DFT results

crystal	symmetry	case	theory	avg. E_bind per interstitial H atom [eV]	volumetric strain ΔV/V0 due to filling with H [%]	calculated electronic band gap with the voids filled by H atoms [eV]
Cs2Ag2ZrTe4	C222	element: H	HSE06+D3	-0.13	12.4	2.51